{"formula": "Eu2Ta2O7Cl2", "sg": "C2/m", "xc": "r2SCAN", "magnetic moment at the Eu site [μB]": 6.00, "magnetic moment at the Cl site [μB]": -0.04}
{"formula": "Ce3CCl5", "sg": "C2/c", "xc": "r²SCAN+U", "ΔEf [eV atom⁻¹]": -2.2}
{"formula": "Zr4RuCu3", "sg": "P4/mmm", "xc": "r2SCAN", "imaginary part of the dielectric constant due to interband transitions at 3 eV": 11, "imaginary part of the dielectric constant due to interband transitions at 5 eV": 12}
{"formula": "MgCrTeO6", "sg": "P-31c", "xc": "r2SCAN", "volume magnetization μ0M [T]": 0.25, "spin polarization at EF [%]": 100}
{"formula": "CaY3Si8", "sg": "P-4m2", "xc": "r2SCAN", "volume [Å^3/atom]": 20}
{"formula": "Rb2NaTlAs2", "sg": "Ibam", "xc": "r²SCAN+rVV10", "energy above the convex hull [meV/atom]": 0.0, "cohesive energy per atom [eV atom⁻¹]": 2.39, "calculated density [g/cm3]": 4.84, "spin-orbit-corrected formation energy per atom [eV atom⁻¹]": -0.511}
{"formula": "Pr3Cu3Sb4", "sg": "I-43d", "xc": "r2SCAN", "Cu–Sb nearest-neighbor distance [Å]": 2.72, "Pr–Cu nearest-neighbor distance [Å]": 3.00}
{"formula": "CsTm5Te8", "sg": "C2/m", "xc": "r²SCAN+rVV10", "electron band mass [m0]": 0.43}